{"compound": "β-Si3N4", "system": "defect pair of a C-on-Si substitution and a Ge-on-Si substitution, charge +1, spin 1/2, about C1 symmetry, nucleus: N with 2 Si at 1.72 to 1.73 Å, with the most spin", "method": "DFT-HSE06", "p-orbital spin population in the atom's PAW sphere [electrons]": 0.509}
{"compound": "pristine Rh(111)", "system": "C atom (in C6H18HfN3; bonded to 3 H and N; C-N 1.45 Å) of the adsorbed product of the step Hf(NMe2)4 → Hf(NMe2)3* + NMe2*, coverage 1.01 × 10¹⁴ cm⁻²", "method": "r2SCAN ΔSCF on r2SCAN+rVV10 geometries", "remark": "not checked against measurements; the product may have lower forms", "initial-state part of the C 1s shift (relative to C bonded to 3 H and N in gaseous Hf(NMe2)4, a mean over 8 such atoms, after adding the adsorbate-free surface's work function) [eV]": 1.56}
{"compound": "Pt(111) clean surface", "system": "reaction ZnEt* → Zn* + Et* (further dissociation; following ZnEt2 → ZnEt* + Et*; the grafted Zn is bonded to three Pt of the surface), slab model with a 1.07 nm² lateral cell", "method": "r2SCAN+rVV10", "remark": "not checked against measurements; its electronic state is in doubt", "reaction energy, E(products) − E(reactants) [eV]": -0.09}
{"compound": "gas-phase dissociative electron attachment e⁻ + Pt(CO)2(NCMe) → Pt(CO)2⁻ + MeCN", "system": "NCMe: acetonitrile", "method": "CCSD(T)//ωB97X-D3(BJ)", "remark": "not checked against measurements", "0 K thermochemical limit for the reaction [eV]": -0.52}
{"compound": "bare (001) surface of C54-TiSi2", "system": "F atom (bonded to Ti of the surface; one of 3 alike) of reacted SF4 (split into S (on Si and Ti), 3 × F (on Ti) and F (on Si and Ti)), coverage 0.64 × 10¹⁴ cm⁻²", "method": "PBEsol ΔSCF on r2SCAN+rVV10 geometries", "remark": "not checked against measurements; the thin slab distorts; the surface is metastable, as it has a lower form; other products may be lower", "ΔEB(F 1s) + Φ(adsorbate-free surface), relative to the average over 4 F bonded to S in gaseous SF4 [eV]": -6.27}
{"compound": "the reaction Ru(EtCp)(dmpd)* → Ru(dmpd)* + (EtCp)* on Ru(10-11)", "system": "dmpd: 2,4-dimethylpentadienyl", "method": "harmonic transition-state theory on rev-vdW-DF2", "remark": "this method missed its lab check on barriers; a lower path, on which other bonds change too, may exist; DFT didn't follow the whole path", "log10 of the forward rate constant in s⁻¹ at 200 °C": -0.2, "log10 of the forward rate constant in s⁻¹ at 300 °C": 2.2, "log10 of the forward rate constant in s⁻¹ at 400 °C": 3.9, "log10(k_rev/s⁻¹) at 300 °C, per site at unit coverages": -27.9, "reactive sticking coefficient at 300 °C (log10)": -0.1}
{"compound": "bare wurtzite ZnO(10-10)", "system": "ordered monolayer of the carboxylic acid C5H10O2 (R-COOH → RCOO* + H*, R = butyl, H* on a surface anion), 3.98 molecules per nm², 2 per cell", "method": "r2SCAN+rVV10 on rev-vdW-DF2 geometries", "remark": "not checked against measurements", "ΔE_rxn per molecule (vs uncoated surface + gas, negative if favourable) [eV]": -2.53}
{"compound": "V_C near the interface of SiO2 on the 4H polytype of SiC, (1-100) face", "system": "in 4H-SiC, 1.2 Å from interface 2, site coordinated by 4 Si", "method": "DFT-HSE06", "remark": "one site in one model; a metastable level; the carrier is trapped on other atoms nearby; involves a charge that breaks a bond of the interface's own; this method missed its lab check; includes rebonding", "optical transition level for charge -1 → -2 above EV of 4H-SiC [eV]": 3.75, "energy gained by relaxing the defect in charge state -2 from the geometry of charge state -1 [eV]": 1.12, "optical transition level for charge -2 → -1 above EV of 4H-SiC [eV]": 1.96, "energy gained by relaxing the defect in charge state -1 from the geometry of charge state -2 [eV]": 0.66, "configuration-coordinate difference ΔQ between the -1 and -2 charge states [amu^½ Å]": 14.2}
{"compound": "monolayer WSe2", "system": "etch step O3(g) → O (on 1 Se) + O2 (near the surface, with no covalent bond to it) (O3 breaking its O-O bond), 1.51 nm² cell", "method": "r2SCAN+rVV10", "remark": "not checked against measurements; its electronic state is in doubt", "reaction energy referenced to the separated reactants [eV]": -1.48}
{"compound": "amorphous HfO2 with 6.7 F per nm²", "system": "O atom (bonded to H and C, and to Hf of the surface; donating an H bond to F) of intact adsorbed MeOH, coverage 0.84 per nm²", "method": "PBEsol ΔSCF on r2SCAN+rVV10 geometries", "remark": "its lab check passed, but had no case like this; one small patch, and a learned potential made the glass; the surface is metastable, as it has a lower form; a bond of the surface opens", "O 1s BE (vs. E_vac of the adsorbate-free surface, one-point calibration to experiment) [eV]": 539.53, "oxygen 1s core-electron binding energy shift (ΔCEBE) from the same level in the substrate [eV]": 3.75}
{"compound": "aqueous [Pd(C10H12N2O8)]²⁻", "system": "square planar, singlet, ligand bound by 2 amine N and 2 carboxyl O; ligand, in any protonation state: ethylenediaminetetraacetate", "method": "B3LYP-D4/C-PCM with 12 explicit outer waters", "dav(Pd–N_amine) [Å]": 2.034, "mean Pd–O_carboxyl distance [Å]": 2.054, "H-bond count with outer waters (solute as donor)": 0.00, "number of hydrogen bonds accepted from outer-sphere water molecules": 10}
{"compound": "wurtzite AlN", "space_group": "P63mc", "system": "Y on Al's site next to interstitial N, charge +1, spin 1, about C1 symmetry, nucleus: Al with 4 N at 1.84 to 1.88 Å, 2.75 Å from the atom with the most spin", "method": "DFT-HSE06", "²⁷Al quadrupolar coupling constant [MHz]": 13.4, "electric field gradient asymmetry parameter": 0.27, "N↑ − N↓ in the atom's Voronoi cell [electrons]": 0.041, "atomic s spin population ρs (PAW sphere) [electrons]": 0.007, "p-orbital spin population in the atom's PAW sphere [electrons]": 0.020, "Nd↑ − Nd↓ in the atom's PAW sphere [electrons]": 0.012}